Relaxed structures from a DFT study of interstitial H near the interface of amorphous HfO2 on amorphous Al2O3

They can include metastable forms and reference structures, such as a clean host or a free molecule. Learned potentials proposed many of the starting structures, and made any amorphous part.

A periodic cell (Al52HHf40O158, charge +1), relaxed in r2SCAN:
251
Lattice="11 0 0 0 11 0 0 0 23.3476" pbc="T T T"
Al 3.318 7.163 0.02
O 0.762 4.517 0.147
Hf 0.061 6.556 0.236
Hf 4.698 2.286 0.438
Hf 1.2 9.502 0.355
O 2.422 0.168 0.549
O 9.677 3.082 0.511
O 3.762 5.451 0.532
O 7.152 7.265 0.617
Hf 8.179 1.844 0.814
Hf 4.531 9.987 0.982
Hf 8.094 8.944 1.094
O 1.76 7.603 1.165
O 10.09 8.245 1.155
O 4.437 7.823 1.33
O 8.613 10.985 1.485
O 7.484 4.972 1.588
O 0.988 1.934 1.681
Hf 5.359 5.806 1.849
O 6.336 9.824 1.796
O 4.415 1.145 2.014
O 5.068 3.748 1.955
O 10.194 5.653 2.019
Hf 0.08 3.77 2.144
O 0.902 9.846 2.375
O 7.074 1.764 2.633
O 3.455 9.93 2.666
Hf 2.342 0.709 2.757
O 1.657 4.396 3.035
Hf 2.908 7.99 3.067
Hf 10.68 8.3 3.161
O 8.458 9.021 3.177
Hf 8.444 5.26 3.324
O 3.92 6.273 3.326
Hf 7.395 10.885 3.368
O 9.555 3.482 3.543
O 6.61 6.45 3.504
Hf 5.279 2.617 3.657
O 1.202 7.147 3.695
O 3.466 1.818 4.135
O 9.428 6.948 4.208
O 7.093 3.972 4.353
O 8.962 0.554 4.503
O 1.244 0.841 4.452
O 4.506 4.216 4.594
Hf 2.594 5.156 4.595
Hf 7.463 7.926 4.739
O 6.347 9.737 4.71
O 3.198 8.497 4.97
O 10.774 9.13 4.997
Hf 8.388 2.509 5.055
O 6.449 1.556 5.163
Hf 10.755 0.085 5.492
O 1.885 3.509 5.567
Hf 5.726 5.541 5.611
O 7.752 6.055 5.786
O 5.745 7.567 5.852
Hf 4.635 9.265 6.005
O 4.163 0.243 6.064
Hf 2.611 1.613 6.086
O 1.313 6.046 6.051
Hf 10.503 7.181 6.132
O 10.276 2.07 6.21
O 10.037 5.098 6.179
O 8.559 8.607 6.25
O 3.81 5.822 6.454
O 1.394 0.008 6.845
O 8.092 3.166 6.923
O 4.321 2.8 6.95
Hf 0.624 4.121 7.015
Hf 5.649 1.225 7.155
O 0.908 8.187 7.341
O 9.88 10.597 7.436
O 7.718 0.794 7.543
O 6.27 5.009 7.517
Hf 8.402 5.105 7.516
Hf 2.565 6.921 7.638
Hf 7.917 9.803 7.636
O 5.875 10.098 7.669
O 1.588 2.426 7.831
O 9.573 6.948 7.937
O 3.7 8.677 7.851
Hf 9.408 1.788 8.097
O 10.048 3.798 8.443
O 1.467 5.337 8.416
Hf 0.625 9.913 8.365
Hf 4.835 4.021 8.534
O 3.845 0.799 8.619
O 5.978 2.374 8.876
O 4.045 5.887 9.195
O 10.964 0.809 9.386
Hf 4.274 9.967 9.381
O 8.378 9.177 9.453
Hf 2.184 1.646 9.595
O 8.38 5.482 9.59
O 3.201 3.488 9.7
O 2.106 10.35 9.719
Hf 9.4 7.315 9.932
O 10.976 8.653 9.949
O 8.85 2.178 10.039
O 2.256 7.309 9.973
O 5.782 8.472 10.031
Hf 2.168 5.18 10.287
O 5.906 10.993 10.328
O 0.805 3.689 10.512
Hf 9.6 4.028 10.529
O 5.63 4 10.75
Hf 4.397 7.171 10.736
Hf 5.586 1.941 10.836
O 10.614 6.021 11.002
Hf 7.196 9.664 11.056
O 3.728 1.429 11.212
O 3.626 9.023 11.202
Hf 10.188 0.848 11.319
Hf 1.531 8.929 11.349
O 1.295 1.386 11.583
O 8.284 7.774 11.723
O 8.239 0.258 11.793
Al 6.496 4.778 12.024
O 3.255 5.921 11.973
O 5.936 6.477 11.974
O 8.246 4.499 12.052
O 10.964 10.106 12.114
O 10.21 2.73 12.151
Al 0.956 3.094 12.202
Al 2.78 1.137 12.707
O 6.459 2.084 12.671
Al 0.077 6.185 12.709
H 9.018 6.595 12.812
O 1.262 7.465 12.819
Al 6.958 7.524 12.909
O 0.936 4.719 12.996
O 6.542 9.245 12.974
O 2.125 10.427 13.215
Al 8.104 1.325 13.334
O 2.308 2.79 13.371
O 4.278 0.589 13.637
O 9.483 6.14 13.557
Al 2.848 6.582 13.614
O 9.817 0.733 13.67
O 6.594 4.636 13.824
Al 8.384 4.492 13.949
Al 0.332 10.663 13.879
O 3.585 8.199 14
Al 5.604 1.569 14.171
O 8.613 2.787 14.296
Al 3.574 10.005 14.271
O 7.005 0.519 14.547
O 4.407 5.898 14.505
Al 1.597 4.051 14.651
O 6.749 7.332 14.683
Al 6.778 9.784 14.691
O 0.849 1.184 14.9
Al 10.227 2.115 14.894
Al 5.415 4.626 15.12
O 1.983 5.824 15.05
Al 4.865 7.564 15.097
O 10.848 3.84 15.233
O 10.805 9.627 15.208
O 5.216 2.835 15.353
O 5.169 9.488 15.373
O 8.198 9.204 15.572
O 8.413 5.221 15.732
O 3.047 10.791 15.776
Al 8.187 7.354 15.902
Al 2.183 1.327 16.045
O 2.409 3.18 15.991
O 9.95 7.094 16.198
O 9.638 1.217 16.308
Al 9.322 10.418 16.338
Al 10.243 5.184 16.383
Al 0.05 8.452 16.506
O 4.294 7.359 16.74
Al 2.262 6.246 16.804
O 5.867 4.904 16.863
Al 4.332 10.316 17.017
Al 5.5 2.415 17.129
O 1.618 7.914 17.144
O 5.281 0.749 17.256
O 7.243 2.847 17.323
Al 7.659 4.644 17.294
O 0.707 5.5 17.322
O 7.334 7.215 17.471
Al 8.5 1.649 17.551
O 10.336 9.696 17.628
O 8.007 10.966 17.595
O 2.485 1.543 17.751
Al 2.546 3.38 17.785
O 9.562 4.356 17.866
O 3.195 5.173 17.886
Al 5.601 7.662 17.866
O 5.518 9.377 18.085
O 2.95 10.072 18.207
O 4.42 3.173 18.4
Al 4.916 4.989 18.444
Al 2.117 8.65 18.683
Al 6.907 10.244 18.727
O 1.16 3.55 18.93
Al 0.154 5.061 19.012
O 7.625 5.132 19.033
O 9.117 2.057 19.121
O 5.328 6.584 19.192
Al 10.696 10.38 19.233
Al 2.685 0.51 19.261
Al 8.02 6.965 19.264
O 9.75 6.846 19.471
O 7.685 8.851 19.52
O 0.856 0.639 19.559
Al 8.817 3.842 19.567
O 0.675 8.984 19.665
O 1.138 6.259 19.94
O 3.072 7.927 19.943
O 6.718 0.441 20.091
Al 1.001 2.319 20.193
O 2.756 2.01 20.277
O 5.376 4.437 20.268
Al 3.994 3.217 20.388
Al 0.01 7.547 20.444
O 9.453 10.792 20.389
Al 8.275 1.294 20.538
O 10.269 4.235 20.519
O 3.787 10.657 20.544
Al 2.703 6.316 20.776
O 7.855 3.061 20.869
Al 5.731 6.092 20.995
O 7.286 6.967 21.001
O 3 4.54 21.119
Al 3.989 8.9 21.145
Al 7.267 8.707 21.231
Al 5.296 0.316 21.256
O 5.081 2.246 21.419
O 5.681 9.379 21.529
Al 6.396 3.496 21.653
O 4.335 6.976 21.723
O 0.482 2.424 21.906
Al 9.554 10.638 22.136
O 0.062 8.077 22.154
O 8.487 1.021 22.315
Al 10.377 3.879 22.342
O 6.391 5.104 22.428
O 1.948 6.354 22.421
O 8.408 9.315 22.443
O 9.452 5.539 22.717
O 3.127 8.975 22.784
Al 2.515 4.568 22.896
O 0.092 10.958 22.89
O 5.176 0.394 23.036
O 2.831 2.802 23.229
Al 1.35 1.557 23.284
O 6.629 2.727 23.306
Al 7.788 5.731 23.331

A periodic cell (Al52HHf40O158, net moment 1 μB), relaxed in r2SCAN:
251
Lattice="11 0 0 0 11 0 0 0 23.3476" pbc="T T T"
Al 7.784 5.737 0.01
Al 3.313 7.158 0.03
O 0.76 4.51 0.156
Hf 0.051 6.544 0.267
Hf 1.198 9.489 0.334
Hf 4.702 2.286 0.442
O 2.427 0.158 0.537
O 9.676 3.074 0.513
O 3.759 5.449 0.539
O 7.109 7.256 0.648
Hf 8.173 1.835 0.824
Hf 4.508 9.993 0.993
Hf 8.062 8.943 1.105
O 1.745 7.599 1.18
O 10.031 8.201 1.172
O 4.417 7.823 1.346
O 8.585 10.97 1.485
O 7.477 4.969 1.608
O 0.984 1.928 1.669
O 6.299 9.815 1.84
Hf 5.358 5.811 1.853
O 4.408 1.127 2.008
O 5.061 3.745 1.952
O 10.179 5.611 2.026
Hf 0.054 3.747 2.148
O 0.869 9.853 2.344
O 7.051 1.753 2.615
Hf 2.325 0.704 2.746
O 3.427 9.918 2.684
O 1.639 4.408 3.023
Hf 2.884 7.979 3.088
Hf 10.649 8.341 3.164
O 8.422 9.022 3.19
O 3.895 6.266 3.337
Hf 8.432 5.237 3.358
Hf 7.337 10.883 3.399
O 9.519 3.437 3.525
O 6.584 6.444 3.502
Hf 5.268 2.613 3.655
O 1.154 7.167 3.708
O 3.438 1.828 4.104
O 9.418 6.946 4.179
O 7.045 3.929 4.339
O 1.212 0.836 4.416
O 8.947 0.517 4.481
O 4.472 4.223 4.585
Hf 2.563 5.12 4.587
Hf 7.466 7.901 4.739
O 6.393 9.713 4.816
Hf 8.361 2.456 5.04
O 3.2 8.431 5
O 10.754 9.14 4.999
O 6.423 1.489 5.095
Hf 10.737 0.102 5.495
O 1.821 3.49 5.527
Hf 5.715 5.516 5.599
O 7.757 5.965 5.686
O 5.731 7.518 5.861
O 4.128 0.202 6.035
Hf 2.595 1.608 6.048
O 10.075 5.048 6.068
O 1.368 6.064 6.073
Hf 10.538 7.157 6.1
Hf 4.613 9.238 6.058
O 10.241 2.039 6.212
O 8.6 8.478 6.266
O 3.85 5.614 6.685
O 1.393 0.014 6.808
O 4.258 2.755 6.83
O 8.076 3.145 6.875
Hf 0.62 4.088 7.038
Hf 5.58 1.201 7.194
Hf 8.423 5.046 7.401
O 0.873 8.209 7.36
O 9.864 10.589 7.426
O 7.653 0.81 7.461
O 6.301 5.002 7.503
Hf 7.89 9.805 7.523
Hf 2.515 6.94 7.725
O 5.837 10.076 7.684
O 1.649 2.433 7.813
O 9.655 6.743 7.907
O 3.683 8.663 7.879
Hf 9.338 1.746 8.136
Hf 4.643 4.146 8.326
O 10.033 3.806 8.434
O 1.532 5.255 8.408
Hf 0.65 9.986 8.361
O 3.867 0.76 8.63
O 5.845 2.508 8.781
O 8.217 8.94 9.204
O 0.028 0.913 9.337
O 4.05 5.989 9.317
O 8.185 5.426 9.534
Hf 4.324 9.914 9.45
Hf 2.23 1.679 9.616
O 3.222 3.547 9.699
Hf 9.496 7.399 9.84
O 2.129 10.333 9.762
O 8.623 2.285 9.941
H 7.282 5.269 9.856
O 1.959 7.282 9.886
O 10.895 8.82 9.937
O 5.809 8.486 10.079
O 5.94 0.026 10.333
Hf 2.149 5.251 10.338
O 0.803 3.74 10.553
Hf 9.595 3.949 10.568
Hf 5.639 2.023 10.752
O 5.727 4.112 10.766
Hf 4.679 7.081 10.912
O 10.48 5.999 10.97
Hf 7.371 9.704 11.005
O 3.779 1.515 11.207
O 3.616 8.842 11.186
Hf 10.17 0.657 11.261
Hf 1.528 8.845 11.332
O 8.458 7.912 11.486
O 1.321 1.396 11.57
O 8.217 0.352 11.88
O 10.144 2.59 12.02
O 3.235 5.983 11.995
O 8.297 4.444 12.089
O 6.247 6.462 12.065
Al 0.859 3.087 12.21
Al 6.548 4.675 12.176
O 10.996 10.054 12.175
Al 2.792 1.198 12.686
O 6.458 2.217 12.656
Al 10.741 6.236 12.735
O 1.123 7.4 12.8
Al 7.555 7.382 12.963
O 6.899 9.135 12.96
O 0.604 4.711 13.071
O 2.165 10.466 13.226
Al 8.175 1.406 13.343
O 2.253 2.891 13.339
O 4.29 0.652 13.615
O 9.107 6.356 13.574
Al 2.773 6.626 13.624
O 9.855 0.732 13.74
O 6.634 4.593 13.948
Al 0.376 10.683 13.903
Al 8.425 4.585 14.024
O 3.572 8.21 13.988
Al 5.641 1.609 14.133
O 8.706 2.849 14.309
Al 3.623 10.04 14.257
O 7.028 0.551 14.51
O 4.405 5.874 14.466
Al 6.871 9.775 14.619
Al 1.541 4.081 14.655
O 6.795 7.322 14.726
O 0.905 1.211 14.917
Al 10.266 2.115 14.956
O 1.967 5.837 15.049
Al 4.943 7.552 15
Al 5.389 4.617 15.168
O 10.869 9.646 15.242
O 5.223 9.517 15.273
O 5.228 2.797 15.412
O 10.876 3.817 15.375
O 8.247 9.218 15.601
O 8.468 5.211 15.822
O 3.136 10.845 15.777
Al 8.229 7.343 15.89
Al 2.244 1.367 16.037
O 2.447 3.218 15.977
O 9.998 7.095 16.226
O 9.694 1.226 16.368
Al 9.356 10.428 16.36
Al 10.279 5.199 16.451
Al 0.082 8.458 16.523
O 4.326 7.344 16.658
Al 2.317 6.269 16.795
O 5.875 4.91 16.896
Al 4.372 10.315 17.01
Al 5.54 2.384 17.177
O 1.656 7.928 17.156
Al 7.659 4.68 17.34
O 5.36 0.709 17.427
O 7.277 2.864 17.369
O 0.767 5.518 17.355
O 7.377 7.186 17.481
Al 8.541 1.665 17.587
O 8.038 10.99 17.616
O 2.532 1.568 17.747
O 10.36 9.689 17.653
Al 2.569 3.407 17.773
Al 5.627 7.617 17.803
O 3.227 5.185 17.894
O 9.631 4.402 17.965
O 5.526 9.328 18.022
O 2.973 10.083 18.199
O 4.442 3.172 18.423
Al 4.933 4.985 18.468
Al 2.138 8.667 18.693
Al 6.846 10.299 18.676
O 1.203 3.549 18.95
Al 0.194 5.045 19.028
O 7.64 5.147 19.078
Al 2.708 0.519 19.249
O 9.152 2.073 19.159
O 5.34 6.593 19.179
Al 10.709 10.382 19.248
Al 8.016 7.011 19.272
O 0.874 0.646 19.54
O 9.73 6.936 19.53
O 7.636 8.9 19.501
Al 8.843 3.866 19.605
O 0.71 9.004 19.698
O 3.083 7.924 19.948
O 1.13 6.269 19.967
O 6.718 0.452 20.108
Al 1.019 2.312 20.2
O 2.772 1.996 20.298
O 5.376 4.449 20.285
Al 3.998 3.218 20.395
O 9.471 10.793 20.41
Al 8.283 1.295 20.549
Al 0.023 7.574 20.474
O 3.797 10.652 20.543
O 10.298 4.251 20.556
Al 2.704 6.317 20.787
O 7.868 3.069 20.891
Al 5.742 6.11 20.994
O 7.276 7.007 21.006
O 2.998 4.538 21.127
Al 7.26 8.747 21.21
Al 3.996 8.897 21.151
Al 5.3 0.318 21.268
O 5.086 2.256 21.436
O 5.674 9.388 21.558
Al 6.403 3.506 21.663
O 4.335 6.974 21.73
O 0.489 2.416 21.909
O 0.088 8.102 22.194
Al 9.548 10.634 22.155
O 8.48 1.016 22.326
Al 10.385 3.875 22.355
O 6.404 5.117 22.429
O 1.946 6.351 22.434
O 8.396 9.313 22.453
O 9.446 5.547 22.736
O 3.124 8.968 22.788
Al 2.513 4.565 22.904
O 0.088 10.962 22.901
O 5.184 0.393 23.049
O 2.833 2.8 23.235
Al 1.354 1.548 23.279
O 6.633 2.735 23.315

A periodic cell (Al52HHf40O158, net moment 1 μB), relaxed in r2SCAN:
251
Lattice="11 0 0 0 11 0 0 0 23.3476" pbc="T T T"
Al 7.761 5.731 0.013
Al 3.302 7.163 0.053
O 0.746 4.518 0.159
Hf 0.03 6.55 0.286
Hf 1.185 9.505 0.325
Hf 4.698 2.277 0.437
O 2.41 0.168 0.522
O 9.666 3.075 0.515
O 3.746 5.457 0.555
O 7.065 7.253 0.637
Hf 8.165 1.828 0.809
Hf 4.482 9.996 1.008
Hf 8.013 8.948 1.094
O 1.7 7.616 1.221
O 9.971 8.187 1.17
O 4.395 7.829 1.37
O 8.579 10.966 1.464
O 7.462 4.983 1.619
O 0.98 1.944 1.668
O 6.281 9.834 1.825
Hf 5.35 5.822 1.873
O 4.39 1.107 1.998
O 5.05 3.74 1.951
O 10.165 5.606 2.03
Hf 0.041 3.754 2.158
O 0.795 9.921 2.311
O 7.02 1.748 2.575
Hf 2.316 0.723 2.743
O 3.356 9.906 2.677
O 1.63 4.434 3.026
Hf 2.833 7.976 3.135
Hf 10.569 8.466 3.142
O 8.403 9.053 3.188
O 3.853 6.265 3.34
Hf 8.432 5.263 3.371
Hf 7.329 10.902 3.409
O 9.523 3.452 3.54
O 6.567 6.441 3.524
Hf 5.293 2.599 3.644
O 1.048 7.289 3.804
O 3.461 1.828 4.105
O 9.402 6.993 4.167
O 1.235 0.825 4.422
O 7.07 3.934 4.353
O 8.963 0.547 4.455
O 4.534 4.216 4.587
Hf 2.643 5.023 4.585
O 6.285 9.697 4.698
Hf 7.465 7.931 4.77
O 3.216 8.45 5.024
O 10.685 9.18 5.023
O 6.454 1.483 5.076
Hf 8.38 2.475 5.067
Hf 10.739 0.129 5.502
O 1.842 3.435 5.514
Hf 5.783 5.511 5.62
O 7.801 5.994 5.693
Hf 10.747 7.131 5.946
O 5.732 7.509 5.882
O 10.157 5.068 6.044
O 1.494 6.02 6.041
O 4.174 0.215 6.061
Hf 2.632 1.585 6.067
Hf 4.658 9.249 6.051
O 10.276 2.051 6.207
O 8.448 8.634 6.303
O 3.921 5.573 6.718
O 1.423 0.015 6.799
O 4.31 2.766 6.843
O 8.132 3.192 6.894
Hf 0.668 4.079 7.029
Hf 5.621 1.22 7.214
O 1.008 8.204 7.279
O 7.697 0.843 7.405
Hf 8.504 5.103 7.442
O 9.912 10.592 7.448
O 6.374 5.009 7.517
Hf 2.604 6.932 7.73
Hf 7.935 9.845 7.702
O 5.878 10.113 7.712
O 1.684 2.43 7.812
O 9.785 6.873 7.77
O 3.729 8.677 7.899
Hf 9.38 1.748 8.12
Hf 4.716 4.169 8.331
Hf 0.69 9.939 8.329
O 10.103 3.791 8.402
O 1.566 5.264 8.405
O 3.877 0.799 8.656
O 5.902 2.519 8.821
O 0.069 0.903 9.331
O 4.091 6.002 9.318
O 8.162 8.758 9.335
O 8.428 5.5 9.499
Hf 4.296 9.947 9.461
Hf 2.197 1.688 9.632
O 3.281 3.532 9.697
Hf 9.521 7.271 9.71
O 2.133 10.334 9.76
O 2.015 7.277 9.879
O 10.93 8.766 9.866
O 8.789 2.24 9.975
O 5.775 8.548 10.088
Hf 2.191 5.238 10.33
O 5.895 0.076 10.388
O 0.864 3.701 10.535
Hf 9.618 4.028 10.506
Hf 5.498 2.099 10.777
O 5.613 4.141 10.864
Hf 4.696 7.097 10.911
O 10.584 6.009 10.972
Hf 7.282 9.755 10.988
Hf 10.153 0.776 11.22
O 3.676 1.484 11.237
O 3.607 8.845 11.201
Hf 1.514 8.832 11.296
O 1.245 1.367 11.613
O 8.836 8.162 11.724
O 8.235 0.33 11.847
O 3.266 6.006 11.993
O 6.419 6.589 11.965
H 9.551 8.791 12.031
O 10.152 2.655 12.053
O 8.342 4.455 12.057
Al 6.629 4.801 12.068
O 10.889 10.005 12.13
Al 0.861 3.104 12.217
O 6.433 2.132 12.625
Al 2.722 1.175 12.722
Al 10.779 6.234 12.733
O 1.133 7.42 12.812
O 6.896 9.142 12.947
Al 7.625 7.428 13.035
O 0.662 4.732 13.064
O 2.102 10.434 13.209
Al 8.127 1.393 13.317
O 2.245 2.88 13.346
O 4.229 0.639 13.643
O 9.131 6.342 13.564
Al 2.77 6.63 13.621
O 9.823 0.735 13.711
O 6.638 4.646 13.852
Al 0.323 10.666 13.864
Al 8.422 4.571 13.992
O 3.55 8.214 13.998
Al 5.604 1.589 14.117
O 8.656 2.836 14.298
Al 3.564 10.024 14.259
O 4.418 5.907 14.446
O 7.002 0.539 14.503
Al 6.844 9.776 14.625
Al 1.539 4.074 14.656
O 6.801 7.339 14.729
O 0.875 1.198 14.89
Al 10.234 2.113 14.922
Al 4.926 7.572 15.011
Al 5.417 4.639 15.103
O 1.977 5.828 15.053
O 10.83 9.636 15.219
O 5.23 2.835 15.347
O 10.847 3.822 15.336
O 5.2 9.512 15.271
O 8.23 9.219 15.594
O 8.443 5.212 15.804
O 3.061 10.795 15.783
Al 8.212 7.349 15.92
Al 2.198 1.34 16.04
O 2.415 3.194 15.979
O 9.978 7.097 16.229
O 9.666 1.227 16.344
Al 9.342 10.431 16.346
Al 10.253 5.19 16.438
Al 0.067 8.462 16.514
O 4.324 7.362 16.669
Al 2.283 6.261 16.798
O 5.862 4.905 16.864
Al 4.345 10.318 16.999
Al 5.509 2.415 17.121
O 1.637 7.926 17.153
O 5.293 0.746 17.305
O 7.253 2.856 17.346
Al 7.643 4.66 17.322
O 0.733 5.517 17.351
O 7.357 7.2 17.494
Al 8.513 1.659 17.568
O 10.353 9.703 17.639
O 8.019 10.981 17.607
O 2.484 1.553 17.749
Al 2.547 3.393 17.773
Al 5.61 7.641 17.82
O 9.601 4.384 17.943
O 3.201 5.185 17.885
O 5.526 9.359 18.031
O 2.964 10.076 18.21
O 4.418 3.176 18.397
Al 4.912 4.989 18.443
Al 2.12 8.662 18.695
Al 6.88 10.262 18.7
O 1.179 3.556 18.948
Al 0.166 5.055 19.031
O 9.13 2.061 19.14
O 7.619 5.135 19.059
O 5.319 6.592 19.176
Al 10.693 10.381 19.245
Al 2.686 0.515 19.255
Al 8.009 6.982 19.275
O 9.728 6.894 19.523
O 7.657 8.873 19.511
O 0.855 0.642 19.559
Al 8.822 3.852 19.59
O 0.682 8.993 19.689
O 1.118 6.261 19.98
O 3.061 7.923 19.957
O 6.701 0.443 20.091
Al 1.001 2.318 20.199
O 2.755 2.005 20.286
O 5.356 4.446 20.27
Al 3.98 3.225 20.394
O 9.446 10.784 20.399
Al 8.264 1.29 20.535
Al 0.005 7.564 20.48
O 10.27 4.242 20.55
O 3.767 10.653 20.555
Al 2.688 6.32 20.805
O 7.842 3.058 20.868
Al 5.718 6.1 20.993
O 7.261 6.986 21
O 2.986 4.543 21.142
Al 7.245 8.723 21.214
Al 3.976 8.895 21.156
Al 5.281 0.312 21.26
O 5.068 2.251 21.427
O 5.661 9.381 21.528
Al 6.386 3.499 21.652
O 4.322 6.974 21.736
O 0.481 2.427 21.91
Al 9.528 10.628 22.148
O 0.069 8.104 22.197
O 8.465 1.015 22.309
Al 10.371 3.883 22.358
O 6.388 5.106 22.421
O 8.372 9.309 22.449
O 1.935 6.366 22.455
O 9.428 5.549 22.741
O 3.111 8.964 22.8
Al 2.503 4.573 22.92
O 0.071 10.963 22.881
O 5.165 0.38 23.04
O 2.83 2.807 23.24
Al 1.347 1.564 23.277
O 6.623 2.73 23.301
